r2SCAN meta-GGA run on AgTeF6 in P-31c finished: EFG Vzz (Ag) = -1.96 ×10²¹ V/m², EFG asymmetry parameter η at the Ag site = 0.00, EFG Vzz (Te) = -0.41 ×10²¹ V/m², EFG asymmetry parameter η at the Te site = 0.00, EFG Vzz (F) = 16.9 ×10²¹ V/m², EFG asymmetry parameter η at the F site = 0.05
r²SCAN+rVV10 run on Y6BiSe4 in Cmcm finished: EFG Vzz (Bi) = -30.2 ×10²¹ V/m², EFG asymmetry parameter η at the Bi site = 0.76, magnitude of the Bi quadrupole coupling constant = 308 MHz, position of the highest-frequency peak in the bismuth NQR spectrum = 48.8 MHz
r2SCAN meta-GGA run on dinickel silicide in Pmmn finished: EFG Vzz (Si) = 4.69 ×10²¹ V/m², EFG asymmetry parameter η at the Si site = 0.29
r2SCAN meta-GGA run on La2MgRuC in P4/mmm finished: EFG Vzz (La) = -28.4 ×10²¹ V/m², EFG asymmetry parameter η at the La site = 0.50, magnitude of the La quadrupole coupling constant = 141 MHz, position of the highest-frequency peak in the lanthanum NQR spectrum = 29.5 MHz, EFG Vzz (Mg) = -0.86 ×10²¹ V/m², EFG asymmetry parameter η at the Mg site = 0.00
r²SCAN+rVV10 run on Fr2LiTlCl6 in Fm-3m finished: EFG Vzz (Fr) = 0.00 ×10²¹ V/m², EFG Vzz (Li) = 0.00 ×10²¹ V/m², EFG Vzz (Tl) = 0.00 ×10²¹ V/m², EFG Vzz (Cl) = 14.8 ×10²¹ V/m², EFG asymmetry parameter η at the Cl site = 0.00, magnitude of the Cl quadrupole coupling constant = 29.3 MHz
r²SCAN+rVV10 run on La3AlO in Cmcm finished: EFG Vzz (Al) = 2.75 ×10²¹ V/m², EFG asymmetry parameter η at the Al site = 0.48, magnitude of the Al quadrupole coupling constant = 9.76 MHz, position of the highest-frequency peak in the aluminum NQR spectrum = 2.81 MHz, EFG Vzz (O) = -0.38 ×10²¹ V/m², EFG asymmetry parameter η at the O site = 0.76
r²SCAN+rVV10 run on C7H7NO4S in P2_1/c finished: EFG Vzz (N) = -2.37 ×10²¹ V/m², EFG asymmetry parameter η at the N site = 0.07, magnitude of the N quadrupole coupling constant = 1.17 MHz, position of the highest-frequency peak in the nitrogen NQR spectrum = 0.900 MHz, EFG Vzz (S) = -1.73 ×10²¹ V/m², EFG asymmetry parameter η at the S site = 0.43
r²SCAN+rVV10 run on FrSnP in P6_3mc finished: EFG Vzz (Fr) = -32.9 ×10²¹ V/m², EFG asymmetry parameter η at the Fr site = 0.00, EFG Vzz (Sn) = -16.3 ×10²¹ V/m², EFG asymmetry parameter η at the Sn site = 0.00, EFG Vzz (P) = -4.35 ×10²¹ V/m², EFG asymmetry parameter η at the P site = 0.00
r²SCAN+rVV10 run on Cs2TlAcCl6 in P2_1/c finished: EFG Vzz (Ac) = 3.06 ×10²¹ V/m², EFG asymmetry parameter η at the Ac site = 0.47
r²SCAN+rVV10 run on Cs2KInSb2 in Ibam finished: EFG Vzz (Sb) = -26.1 ×10²¹ V/m², EFG asymmetry parameter η at the Sb site = 0.16, magnitude of the Sb quadrupole coupling constant = 342 MHz, position of the highest-frequency peak in the antimony NQR spectrum = 102 MHz
r²SCAN+rVV10 run on C13H17ClN4O3 in P-1 finished: EFG Vzz (Cl) = 3.53 ×10²¹ V/m², EFG asymmetry parameter η at the Cl site = 0.38, magnitude of the Cl quadrupole coupling constant = 6.98 MHz, position of the highest-frequency peak in the chlorine NQR spectrum = 3.57 MHz
r2SCAN meta-GGA run on Ni2CoSe2 in Ibam finished: EFG Vzz (Ni) = -2.52 ×10²¹ V/m², EFG asymmetry parameter η at the Ni site = 0.81, magnitude of the Ni quadrupole coupling constant = 9.87 MHz, position of the highest-frequency peak in the nickel NQR spectrum = 5.44 MHz, EFG Vzz (Co) = 2.06 ×10²¹ V/m², EFG asymmetry parameter η at the Co site = 0.20
r2SCAN meta-GGA run on ZrMn6GaSn5 in P-6m2 finished: EFG Vzz (Zr) = 1.34 ×10²¹ V/m², EFG asymmetry parameter η at the Zr site = 0.39, magnitude of the Zr quadrupole coupling constant = 5.71 MHz, position of the highest-frequency peak in the zirconium NQR spectrum = 1.67 MHz, EFG Vzz (Mn) = -3.61 ×10²¹ V/m², EFG asymmetry parameter η at the Mn site = 0.56
r²SCAN+U run on Li2PbPuBr8 in P-1 finished: EFG Vzz (Li) = 0.074 ×10²¹ V/m², EFG asymmetry parameter η at the Li site = 0.41, magnitude of the Li quadrupole coupling constant = 0.071 MHz, position of the highest-frequency peak in the lithium NQR spectrum = 0.037 MHz, EFG Vzz (Pb) = -17.5 ×10²¹ V/m², EFG asymmetry parameter η at the Pb site = 0.81
r2SCAN meta-GGA run on L12 NbRu3 finished: EFG Vzz (Nb) = 0.00 ×10²¹ V/m², EFG Vzz (Ru) = -0.88 ×10²¹ V/m², EFG asymmetry parameter η at the Ru site = 0.00, magnitude of the Ru quadrupole coupling constant = 9.81 MHz, position of the highest-frequency peak in the ruthenium NQR spectrum = 2.94 MHz
r2SCAN meta-GGA run on SnB4S7 in Pmn21 finished: EFG Vzz (Sn) = -9.63 ×10²¹ V/m², EFG asymmetry parameter η at the Sn site = 0.28
r2SCAN meta-GGA run on SrMg4 in I4/m finished: EFG Vzz (Sr) = -1.45 ×10²¹ V/m², EFG asymmetry parameter η at the Sr site = 0.00, magnitude of the Sr quadrupole coupling constant = 10.7 MHz, position of the highest-frequency peak in the strontium NQR spectrum = 1.78 MHz, EFG Vzz (Mg) = -0.37 ×10²¹ V/m², EFG asymmetry parameter η at the Mg site = 0.66
r2SCAN meta-GGA run on CrRu3P2 in Pmc2_1 finished: EFG Vzz (Cr) = -1.77 ×10²¹ V/m², EFG asymmetry parameter η at the Cr site = 0.31, magnitude of the Cr quadrupole coupling constant = 6.43 MHz, position of the highest-frequency peak in the chromium NQR spectrum = 3.27 MHz
r2SCAN meta-GGA run on LaRh2GaAs in P4/nmm finished: EFG Vzz (La) = 3.07 ×10²¹ V/m², EFG asymmetry parameter η at the La site = 0.00, magnitude of the La quadrupole coupling constant = 15.3 MHz, position of the highest-frequency peak in the lanthanum NQR spectrum = 3.27 MHz, EFG Vzz (Ga) = -2.16 ×10²¹ V/m², EFG asymmetry parameter η at the Ga site = 0.00
r2SCAN meta-GGA run on A15 Nb3Ir finished: EFG Vzz (Nb) = 8.55 ×10²¹ V/m², EFG asymmetry parameter η at the Nb site = 0.00, magnitude of the Nb quadrupole coupling constant = 66.1 MHz, position of the highest-frequency peak in the niobium NQR spectrum = 11.0 MHz, EFG Vzz (Ir) = 0.00 ×10²¹ V/m²
r²SCAN+rVV10 run on C20H18CoN6O10 in P-1 finished: EFG Vzz (Co) = -27.4 ×10²¹ V/m², EFG asymmetry parameter η at the Co site = 0.08, magnitude of the Co quadrupole coupling constant = 279 MHz, position of the highest-frequency peak in the cobalt NQR spectrum = 59.7 MHz
r²SCAN+rVV10 run on Rb2Li2CeSe4 in C2/m finished: EFG Vzz (Rb) = -1.96 ×10²¹ V/m², EFG asymmetry parameter η at the Rb site = 0.06, magnitude of the Rb quadrupole coupling constant = 6.32 MHz, position of the highest-frequency peak in the rubidium NQR spectrum = 3.16 MHz, EFG Vzz (Li) = -0.042 ×10²¹ V/m², EFG asymmetry parameter η at the Li site = 0.52
r²SCAN+rVV10 run on C9H11ClFNPd in P-1 finished: EFG Vzz (N) = -5.04 ×10²¹ V/m², EFG asymmetry parameter η at the N site = 0.09, magnitude of the N quadrupole coupling constant = 2.49 MHz, position of the highest-frequency peak in the nitrogen NQR spectrum = 1.92 MHz, EFG Vzz (Cl) = -10.2 ×10²¹ V/m², EFG asymmetry parameter η at the Cl site = 0.96
r²SCAN+rVV10 run on C16H15AgN4O3S in P-1 finished: EFG Vzz (Ag) = -15.1 ×10²¹ V/m², EFG asymmetry parameter η at the Ag site = 0.11, EFG Vzz (S) = -1.06 ×10²¹ V/m², EFG asymmetry parameter η at the S site = 0.48, magnitude of the S quadrupole coupling constant = 1.78 MHz, position of the highest-frequency peak in the sulfur NQR spectrum = 0.925 MHz